amorphous SiO2 with 4.1 OH per nm², reaction O-H* + HfI4 → O-HfI3* + HI at a full inhibitor layer of butylphosphonic acid (bound by BuPO3H2 + OH* → PC4H10O3* + H2O; 3.4 per nm²), less one molecule per cell,, 1.45 nm² cell by HSE06-D3(BJ)//r2SCAN+rVV10 (remark: not checked against measurements; an unconfirmed saddle; one patch of a glass that a learned potential made; the slab has a lower form) -> ΔE‡ relative to the separated reactants -1.07 eV, barrier height measured from the adsorbed state 1.43 eV, transition-state energy difference between the inhibited and uninhibited surfaces (inhibited − uninhibited, each at its best site) -0.13 eV
Si–N bond cleavage in Si(NH2)2F-N(SiH3)2 (silicon nitride cluster model) via acid hydrolysis with aqueous H3O⁺, with 3 extra explicit water molecules and 1 M etchant, via an associative route by PBE0-D3(BJ)/SMD//B3LYP-D4 (remark: this method missed its lab check) -> ΔGRC relative to isolated reactants (T = 25 °C) 2.3 kJ mol⁻¹, G_rel of the 1st TS (forming Si–O bond, 25 °C, zero at separated reactants) 21.0 kJ mol⁻¹, free energy of intermediate 1 (adduct) at 25 °C with respect to the separated reactants -5.9 kJ mol⁻¹, G(TS2) − G(separated reactants) for H transfer at 25 °C 0.7 kJ mol⁻¹, ΔG of the second intermediate vs. separated reactants (adduct, 25 °C) -4.7 kJ mol⁻¹, relative Gibbs energy of intermediate 3 (adduct, 25 °C, separated reactants = 0) -59.5 kJ mol⁻¹